Computed values

When a Si₂N₂O(010) (Cmc2₁)/GaAsO₄(0001) (P3₁21) junction is calculated with r2SCAN+rVV10, the W_sep is 2.47 J/m2, the shortest interatomic distance across the interface is 1.66 angstrom and the interface dipole potential is 0.35 eV.
When a TiO₂(112) (I4₁/amd)/Sr₃Ti₂O₇(001) (I4/mmm) junction is calculated with r2SCAN+rVV10, the W_sep is 0.85 J/m2, the shortest interatomic distance across the interface is 2.42 angstrom and the interface dipole potential is 1.83 eV.
We ran r2SCAN+rVV10 on K(110) on TaN-ended TaN(10−11) (tungsten carbide structure) and found that its W_sep is 0.94 J/m2, its adhesion energy Wad (capped at twice the metal's surface energy) is 0.26 J/m2, its angle of contact is 0 degrees and its interfacial separation is 2.58 angstrom.
We ran r2SCAN+rVV10 on a ScAl₃(100) (Pm3̄m)/SrMg₂N₂(101̄1) (P3̄m1) junction (remark: this method failed a lab check: work of separation) and found that its W_sep is 0.97 J/m2.
We ran r2SCAN+rVV10 on P63/mmc Zn(0001) on Fm-3m Au(111) and found that its W_sep is 1.87 J/m2, its shortest interatomic distance across the interface is 2.66 angstrom and its contact potential difference Φ(Zn) − Φ(Au) is -1.05 eV.
When a BaCO₃(100) (Pnma)/Ga₂O₃(101̄1) (R3̄c) junction is calculated with r2SCAN+rVV10, the W_sep is 1.06 J/m2, the shortest interatomic distance across the interface is 2.00 angstrom and the interface dipole potential is -2.19 eV.
When La(001) on B-ended W2B(001) (CuAl2 structure) is calculated with r2SCAN+rVV10, the W_sep is 3.02 J/m2, the adhesion energy Wad (capped at twice the metal's surface energy) is 1.68 J/m2, the angle of contact is 0 degrees and the interfacial separation is 1.74 angstrom.
We ran r2SCAN+rVV10 on I4/mmm WSi2(001) on R32 Ni3Se2(10-11) and found that its W_sep is 2.16 J/m2, its shortest interatomic distance across the interface is 2.14 angstrom and its contact potential difference Φ(WSi₂) − Φ(Ni₃Se₂) is -0.01 eV.
We ran r2SCAN+rVV10 on a film of Al₃Sc(111) on C40-type TaSi₂(101̄1) and found that its W_sep is 2.64 J/m2, its adhesion energy Wad (capped at twice the metal's surface energy) is 2.64 J/m2, its angle of contact is 41 degrees and its interfacial separation is 1.75 angstrom.
When a Ti₂GaN(101̄1) (P6₃/mmc)/Cu₂CdSiTe₄(001) (I4̄2m) junction is calculated with r2SCAN+rVV10 (remark: this method failed a lab check: work of separation), the W_sep is 1.14 J/m2.
We ran r2SCAN+rVV10 on an In₄Se₃(010) (Pnnm)/Mg₂NF(001) (I4₁/amd) junction and found that its W_sep is 0.42 J/m2, its shortest interatomic distance across the interface is 2.42 angstrom and its interface dipole potential is 1.55 eV.
When Os(0001) on C(110) (diamond structure) is calculated with r2SCAN+rVV10 (remark: this method failed its lab check), the W_sep is 5.16 J/m2, the adhesion energy Wad (capped at twice the metal's surface energy) is 5.16 J/m2 and the angle of contact is 65 degrees.